crystal	space group	theory	mean interband ε2 from 800 to 2500 nm
hexagonal Ag3Ga3Mg10	P-62m, #189	r2SCAN	77
Y6C2TeSe3	C2/m	r2SCAN	7.6
hexagonal Co2NiSc3Sn3	P-62m, #189	r2SCAN	21
rhombohedral Pd2SnTi2	R-3m, #166	r2SCAN	29
Hf2TlC	P63/mmc	r2SCAN	23
tetragonal B4Ir4Nd	P4_2/n, #86	r2SCAN	25
hexagonal CuGa3Ge2Sc3	P-62m, #189	r2SCAN	32
tetragonal PdRh2Y4	I-42d, #122	r2SCAN	36
Lu7Ni2Te2	Imm2	r2SCAN	26
orthorhombic Cu2Ni	Cmcm, #63	r2SCAN	42
monoclinic BiPPt4	C2/m, #12	r2SCAN	41
hexagonal Al3Au2Hf3Ni	P-62m, #189	r2SCAN	39
orthorhombic AlC2Ta4	Cmcm, #63	r2SCAN	35
tetragonal Ba2RhZn4	I4/mmm, #139	r2SCAN	16
tetragonal Cu2InPt6	P4_2/mnm, #136	r2SCAN	73
orthorhombic Al4AuBa3	Pmmn, #59	r2SCAN	24
monoclinic AgAl2Au3	C2/m, #12	r2SCAN	53
orthorhombic B2RhRu2Y	Cmmm, #65	r2SCAN	33
SmBCO (Ba2Cu3O7Sm)	-	r2SCAN	6.8
orthorhombic Ge3Ru2Y	Cmcm, #63	r2SCAN	26
tetragonal EuFeOSe	P4/nmm, #129	r2SCAN	4.6
orthorhombic B7Sc3W	Cmcm, #63	r2SCAN	29
YV6Sn6	P6/mmm	r2SCAN	38
tetragonal IrLaNiPSn	P4/nmm, #129	r2SCAN	28